Calculated properties

Q: What does r2SCAN shifted to the HSE06 gap give for K$_{3}$CaV$_{2}$O$_{8}$ (No. 12)?
A: The refractive index along the b axis at 589 nm is 1.86, the index of refraction at 589 nm for light polarized 17° from the c-axis is 1.86 and the n(589 nm) at 23° from the a axis is 2.39.

Task: estimate the r2SCAN+rVV10 result for UBi$_6$S$_{12}$ (R-3).
Answer: E$_{form}$ -0.55 eV atom⁻¹

Q: What does r2SCAN give for PaTiO$_{4}$ (No. 13)?
A: The volume is 12.0 Å³ per atom.

Task: estimate the r2SCAN+SOC result for NaRa$_{2}$AmO$_{6}$ (No. 225).
Answer: hole-band spin splitting 0.00 meV, valence-band spin-splitting coefficient α 0.00 eV Å, conduction-band spin splitting 0.00 meV and conduction band spin splitting parameter α$_{c}$ 0.00 eV Å

Q: What does r2SCAN give for FrTa(PO4)2 (C2/m)?
A: The average Bader volume of Fr is 42.0 Å^3, the average Bader volume of Ta is 8.8 Å^3, the average Bader volume of P is 2.9 Å^3 and the average Bader volume of O is 17.0 Å^3.

Task: estimate the r2SCAN+rVV10 result for Cs$_{2}$PbZn$_{2}$Te$_{4}$ (No. 12).
Answer: energy spacing of the two uppermost valence bands 0.47 eV

Q: What does r2SCAN give for Y$_{3}$Ir$_{2}$Ge$_{4}$ (No. 12)?
A: The computed band gap in the presence of spin-orbit coupling is 0.00 eV.

Task: estimate the r2SCAN result for Zn$_{2}$GaO$_{2}$N (No. 36).
Answer: stiffness matrix element C$_{11}$ 245 GPa, stiffness matrix element C$_{12}$ 126 GPa, stiffness matrix element C$_{13}$ 103 GPa, stiffness matrix element C$_{22}$ 252 GPa, stiffness matrix element C$_{23}$ 102 GPa and stiffness matrix element C$_{33}$ 281 GPa

Q: What does r2SCAN give for RuAg$_3$F$_7$ (Cm)?
A: The EFG tensor eigenvalue V$_{zz}$ for Ru is 19.0 ×10²¹ V/m², the electric field gradient asymmetry η at the ruthenium nucleus is 0.24, the magnitude of the Ru quadrupole coupling constant is 211 MHz and the maximum ruthenium nuclear quadrupole resonance (NQR) frequency is 62.6 MHz.

Q: What does r2SCAN give for Ca$_{2}$Ag$_{5}$Zn$_{2}$ (No. 123)?
A: The Ca 3d projected DOS at the Fermi level (states/eV per Ca atom) is 0.45, the Ag 4d projected DOS at the Fermi level (states/eV per Ag atom) is 0.033 and the Zn 3d projected DOS at the Fermi level (states/eV per Zn atom) is 0.006.

Q: What does r2SCAN+U give for MgNi$_{2}$O$_{4}$ (No. 12)?
A: The stiffness matrix element C$_{44}$ is 59.4 GPa, the stiffness matrix element C$_{55}$ is 58.6 GPa, the stiffness matrix element C$_{66}$ is 78.8 GPa, the stiffness matrix element C$_{15}$ is -28.4 GPa, the stiffness matrix element C$_{25}$ is 31.8 GPa and the stiffness matrix element C$_{35}$ is -1.6 GPa.

Q: What does r2SCAN give for ordered Hf$_{0.5}$Zr$_{0.5}$N (No. 194)?
A: The electronic DOS at the Fermi energy is 0.061 per eV per atom.

Task: estimate the r2SCAN result for BaAu$_{8}$Zn$_{4}$ (No. 139).
Answer: Bader partial charge averaged over Ba sites 1.32 e, Bader partial charge averaged over Au sites -0.43 e and Bader partial charge averaged over Zn sites 0.52 e

Task: estimate the r2SCAN result for CsPt(PO$_{4}$)$_{2}$ (No. 148).
Answer: E$_{form}$ -1.80 eV atom⁻¹

Q: What does HSE06 give for Co2PtS4 (Fd-3m)?
A: The computed band gap is 0.00 eV.

Task: estimate the HSE06 result for SCGO (SrGa$_{3}$Cr$_{9}$O$_{19}$).
Answer: computed smallest direct band-gap energy E$_{g}$,dir 3.73 eV